| Formula | Functional | Remark | Result |
|---|---|---|---|
| TiSb₂ (101) on CoSb₃ (110) | r²SCAN+rVV10 | this method failed a lab check: work of separation | work of separation 1.25 J/m² |
| FeSe₂ (010) on SiO₂ (100) [I4̄2d] | r²SCAN+rVV10 | - | work of separation 0.66 J/m²; interface dipole -0.49 eV |
| P63mc AlN(0001)A on Fm-3m ZrO2(111) | r²SCAN+rVV10 | - | work of separation 3.11 J/m²; shortest distance across 1.71 Å; interface dipole 1.18 eV |
| BaAu₂O₄ (112) on CaF₂ (110) | r²SCAN+rVV10 | - | work of separation 0.64 J/m²; interface dipole 0.97 eV |
| Zr₅Al₃C (0001) on CaAgAs (101̄0) | r²SCAN+rVV10 | this method failed a lab check: work of separation | work of separation 2.18 J/m² |
| Pd₃S (001) on AlSb (110) | r²SCAN+rVV10 | this method failed a lab check: work of separation | work of separation 2.03 J/m² |
| P-4m2 AlGaAs2(001) [zincblende (100)] on I4/mmm Ba3In2O6(001) | r²SCAN+rVV10 | - | work of separation 1.36 J/m² |
| Pnma TaVO5(100) on Cmc21 Si2N2O(100) | r²SCAN+rVV10 | - | work of separation 1.61 J/m²; interface dipole 1.08 eV |
| HfS₂ (0001) on Ga₂S₃ (010) | r²SCAN+rVV10 | - | work of separation 0.26 J/m²; shortest distance across 3.41 Å; interface dipole -0.07 eV |
| AlGaAs₂ (001) [zincblende (100)] on GaAs (100), coincidence cell 2 | r²SCAN+rVV10 | - | work of separation 2.57 J/m² |
| Fm-3m TiC(100) on P41212 SiO2(001) | r²SCAN+rVV10 | this method failed a lab check: work of separation | work of separation 0.60 J/m² |
| TiAl (110) on Rb₃AuO (100) | r²SCAN+rVV10 | this method failed a lab check: work of separation | work of separation 2.08 J/m² |
| P3121 BiPO4(10-10) on I41/amd YVO4(100) | r²SCAN+rVV10 | - | work of separation 1.32 J/m²; interface dipole 0.69 eV |
| Ir₄Si₅ (001) on GaAs (100) | r²SCAN+rVV10 | this method failed a lab check: work of separation | work of separation 1.86 J/m² |
| tetragonal ZrO₂ (001) on Cu₃TaSe₄ (100) | r²SCAN+rVV10 | - | work of separation 0.34 J/m²; interface dipole -1.11 eV |
| GdNbO₄ (110) on CaPtO₃ (001) | r²SCAN+rVV10 | - | work of separation 2.47 J/m²; shortest distance across 1.96 Å; interface dipole -1.80 eV |